DFT results

cubic Rb2Se (111) surface
functional: r2SCAN+rVV10
ionization energy: 3.19 eV

TaNiPd in P4/nmm
functional: r2SCAN
bulk modulus: 226 GPa

Hf3NiPt2 (010) surface in C2/c, non-spin-polarized
functional: r2SCAN
surface formation energy: 1.81 J/m^2

ZrCu2Cd in Fm-3m
functional: r2SCAN
enthalpy of formation: -0.17 eV atom⁻¹

Sc7ThN8 in P4/mmm
functional: r2SCAN
atomic volume: 12.3 Å^3/atom

Lu2SCl4 in Pnna
functional: HSE06
calculated band gap: 5.07 eV

W7PoO24 in P1
functional: r2SCAN+U
atomic volume: 13.2 Å^3/atom

Ga2OSe2 in R-3m
functional: HSE06
calculated band gap: 2.80 eV

Cs2B3C13 in P6/mmm
functional: r2SCAN
bulk modulus: 94 GPa

Zn2InSbN4 in I-4, O on N's site
functional: the study of a defect (r2SCAN+rVV10, against HSE06's band edges)
defect formation enthalpy at mid-gap E_F under the growth conditions most favourable to the defect: -0.18 eV

ThPt3Al2 in P6/mmm
functional: r2SCAN
shear modulus of elasticity: 80 GPa
tensile modulus: 210 GPa

WTeSe in Pnnm
functional: HSE06
calculated band gap: 1.51 eV

ZnB2O4 in I-4
functional: HSE06
enthalpy of formation: -2.24 eV atom⁻¹

Hg2CdTe2Se in Cmc2_1
functional: r2SCAN+rVV10
magnetic moment per atom: 0.00 Bohr magnetons per atom

ReSbO5 in I-4
functional: r2SCAN
enthalpy of formation: -1.56 eV atom⁻¹

ScAlO3 in R3c
functional: HSE06, of the electrons alone, at long wavelengths
refractive index anisotropy (Δn): 0.045
RI: 1.919